{"compound": "Hf4Co3Rh", "space_group": "R-3m, No. 166", "method": "r²SCAN", "atomic volume [Å³/atom]": 16.3}
{"compound": "TaNb14W", "space_group": "Cmmm", "method": "r²SCAN", "interband imaginary permittivity ε″ at 0.5 eV": 35, "interband imaginary permittivity ε″ at 0.75 eV": 12, "interband imaginary permittivity ε″ at 1 eV": 8.7, "interband imaginary permittivity ε″ at 1.25 eV": 11, "interband imaginary permittivity ε″ at 1.5 eV": 14, "interband imaginary permittivity ε″ at 2 eV": 19}
{"compound": "TiTaNb3", "space_group": "C2/m, No. 12", "method": "r²SCAN", "Ta NQCC (absolute value) [MHz]": 81.2, "highest zero-field quadrupole resonance frequency of the Ta nuclei [MHz]": 17.1}
{"compound": "BaLuAgTe3", "space_group": "Cmcm, No. 63", "method": "r2SCAN+rVV10", "Ag 4d orbital occupancy per atom": 9.9, "occupied Ag 4d band center relative to the valence band maximum [eV]": -4.50, "Ba 5p orbital occupancy per atom": 6.0, "occupied Ba 5p band center relative to the valence band maximum [eV]": -13.67, "Lu 5d orbital occupancy per atom": 2.0, "Lu 4f orbital occupancy per atom": 14}